DFT results

LAK on r2SCAN geometries predicts that an In atom (neighbours O at 2.14, 2.14, 2.14, 2.16, 2.21 and 2.28 Å; nearest metal Zn at 3.03 Å; 5.08 Å from the defect) at an O vacancy (charge +1; the missing O was bonded to 1 In and 2 Ga; nearest metals Ga at 1.8 Å, In at 2.3 Å, Ga at 3.0 Å, Zn at 3.1 Å and Ga at 3.4 Å) in amorphous In-Ga-Zn oxide (In:Ga:Zn = 1:1:2) (remark: a learned potential made the glass; it may ionize in a larger cell; this form is never the stable one in HSE06) has a s-orbital spin population in the atom's PAW sphere of 0.004 electrons, an atomic p spin population (PAW sphere) of 0.001 electrons and a spin-up minus spin-down d occupation in the atom's PAW sphere of 0.000 electrons. ωB97M-V/SMD//B3LYP-D4 predicts that Si-H bond cleavage in SiH(GeH$_3$)F-H (SiGe cluster model) by aqueous OH⁻ (extra explicit waters: 3, etchant: 1 M, mechanism: associative) (remark: this method missed its lab check; the change with temperature is unreliable; rough, as its top isn't a saddle) has an effective activation Gibbs energy at 80 °C (maximum rise above the lowest preceding minimum, reactants included) of 54.0 kJ/mol and a log10(k$_{Eyring}$/s⁻¹) per bond at 80 °C with 1 mol/L etchant of 4.9. PBE0-D3(BJ) predicts that gaseous Ir(Me-amd)(CO)2 (Me-amd: N,N'-dimethylacetamidinato) has an Ir-L bond length (L bound through N) of 2.069 Å, an Ir-L bond length (L bound through C) of 1.841 Å, an intrinsic atomic orbital charge on the central Ir of 0.49 e and a net Bader charge on the Ir center of 0.75 e. transition-state theory on rev-vdW-DF2//r2SCAN+rVV10 (no better than guessing on published processes) predicts that the initial uptake of tetrakis(dimethylamido)hafnium after the inhibitor butanethiol (100 Pa; a layer with a one-molecule gap in each cell wherever it stays) on wurtzite CoO(0001) with 5.7 bridging OH per nm² (a model of cobalt's native oxide) versus amorphous HfO2 with 6.7 OH per nm² (P$_{prec}$ = 10 Pa) (remark: this method missed its lab check on sticking probabilities; first steps on ideal surfaces, not a film's selectivity; one patch of a glass that a learned potential made; the limits are for a further step that takes 1 s or no time; this approach missed its lab check on selectivity; this method nearly closes the oxide's gap; uptake on HfO2 is rough; uptake on oxidised Co may be too low) has a lower-bound log₁₀ uptake-rate ratio, oxidised Co/HfO$_2$, at 150 °C of -50.4, a lower-bound log₁₀ uptake-rate ratio, oxidised Co/HfO$_2$, at 250 °C of -42.6, an upper end of the estimated range of log10 of the oxidized Co to HfO$_2$ uptake rate ratio at 150 °C of -49.4 and an upper end of the estimated range of log10 of the oxidized Co to HfO$_2$ uptake rate ratio at 250 °C of -39.9. LAK gives rhombohedral Zr$_3$Al$_4$C$_6$ (R$\bar{3}$m) (structure optimized with r2SCAN) a ballistic conductance per unit area across the (0001) plane of 0.0714 ×10¹⁵ S/m², a ballistic conductance per unit area across the (10$\bar{1}$0) plane of 0.229 ×10¹⁵ S/m², a ballistic conductance per unit area across the (11$\bar{2}$0) plane of 0.234 ×10¹⁵ S/m² and a ballistic conductance per unit area across the (10$\bar{1}$1) plane of 0.229 ×10¹⁵ S/m². r2SCAN+rVV10 + harmonic transition-state theory on rescaled r2SCAN geometries and vibrations gives migration of the helium interstitial in cubic W (Im$\bar{3}$m) (helium pressure of 1 bar, dilute limit assumed, ignoring compound formation) (remark: not checked against measurements; rough, as the barrier is comparable to kT) a log10 P (permeability in atoms/m/s, T = 100 °C) of -72.9, a log10 P (permeability in atoms/m/s, T = 400 °C) of -33.2 and a log10 P (permeability in atoms/m/s, T = 800 °C) of -14.7. r2SCAN-D4//ωB97X-D3(BJ) gives the gas-phase dissociative ionization e⁻ + InMeEt → InEt + CH3⁺ + 2 e⁻ (remark: not checked against measurements) a minimum energy thermochemically required for the reaction at 0 K of 11.29 eV. HSE06 gives nitrogen substituting for oxygen adjacent to nitrogen substituting for oxygen in monoclinic InGaZnO$_4$ (P2/m) (ordered cation sublattice, most stable configuration taken separately for each charge state) (remark: the spin is unsure; the supercell may bias an open shell's anisotropy; its two charges lie on unlike sites or axes; not checked against measurements) a (+2/+1) charge transition level above the VBM at -1.5% hydrostatic volume change of 1.925 eV, an ε(+2/+1) − E$_{VBM}$ at -2% biaxial (001) strain of 1.953 eV, an ε(+2/+1) − E$_{VBM}$ under [100] uniaxial stress at -1% strain of 2.081 eV and an ε(+2/+1) − E$_{VBM}$ under [100] uniaxial stress at +1% strain of 2.053 eV. HSE06 predicts that polar o-ZrO$_2$ with 6.25% of the cations replaced by Yb and 1.56% of the O sites left vacant as compensation (0 GPa, Zr$_{30}$Yb$_2$O$_{63}$ quasirandom supercell, single configuration) (remark: not checked against measurements; 4f levels left out) has a theoretical band-gap energy (counting any defect levels) of 4.92 eV. B2GP-PLYP-D3(BJ)//ωB97X-D3(BJ) gives gaseous ScH (name: scandium monohydride) (remark: a ground state's spin is unsure) a triplet energy relative to the singlet (without ZPE) of 0.11 eV. r2SCAN+rVV10 gives a short-circuited Pd(001)/KNbO$_3$(001)/Pd(001) capacitor with a tetragonal P4mm film (16 cation planes thick, ending in NbO2 below and KO above, fcc Pd strained to fit the film, abrupt single-domain model, polarized toward the top interface, reached by spontaneous reversal from the opposite polarity, planes counted from the interface that the polarization points away from) (remark: not checked against measurements) a layer-averaged cation Bader charge (cation layer 1) of 2.66 e, a layer-averaged cation Bader charge (cation layer 2) of 0.84 e, a layer-averaged cation Bader charge (cation layer 3) of 2.84 e, a layer-averaged cation Bader charge (cation layer 4) of 0.83 e, a layer-averaged cation Bader charge (cation layer 5) of 2.84 e and a layer-averaged cation Bader charge (cation layer 6) of 0.83 e. PBEsol gives rutile TiO2 ((100) film at +2% biaxial strain, space group Pnn2, the ideal rutile cell's axes, single domain at 0 K and fixed strain) (remark: the same calculation in r2SCAN+rVV10 missed its lab check; functionals disagree on how polar it is; the cell is polar, so this may be a frozen ferroelectric's response; undoped rutile TiO2 comes out much too soft) an average total (electronic + ionic) dielectric constant of 172, a static dielectric constant ε$_s$ normal to the film plane of 147, a static relative permittivity along the a axis of 147, a static dielectric tensor component ε$_{bb}$ of 226 and a static permittivity ε$_c$ of 144.